DFT results

ScInTe$_3$ (space group Cc, No. 9) / MACE-MPA-0 (machine-learned potential) (remark: doubtful: it relaxed to a cell whose proportions differ from the given one's by over 8%) / lowest zone-centre optic mode frequency (negative when imaginary): 32.16 cm^-1
ordered Ti$_{0.5}$Zr$_{0.5}$C (space group P4/mmm, No. 123) / MACE-MPA-0 (machine-learned potential) / ΔE$_f$: -0.8 eV per atom
NbTa3Si4 (space group Pmmm), at 5 GPa / DFT-PBE / density of electronic states g(E) within roughly 0.2 eV on either side of the Fermi level: 0.404 states/eV per atom
Sn$_3$CuO$_4$ (space group P4mm, No. 99) / r²SCAN+rVV10 / cell parameter a: 3.803 Å / unit-cell parameter c: 8.998 Å / density: 6.173 g/cm^3 / mean nearest-neighbor separation: 2.114 Å / shortest O–neighbor distance in the first coordination shell: 1.935 Å / maximum first-shell O–neighbour separation r$_{max}$: 2.231 Å